Calculated properties

Q: What does DD-RSH-CAM with spin-orbit coupling give for SrSbF5 [Pbcm]?
A: The calculated bandgap is 8.44 eV.

Task: estimate the HSEsol result for Cs10SbAsS8Cl4 [Imm2].
Answer: calculated bandgap 3.44 eV

Q: What does r2SCAN+rVV10 give for InSbSe [Pnma]?
A: The calculated bandgap is 0.96 eV.

Task: estimate the DFT-HSE06 result for Sr3Fe2TeO9 [C2/m].
Answer: calculated bandgap 3.97 eV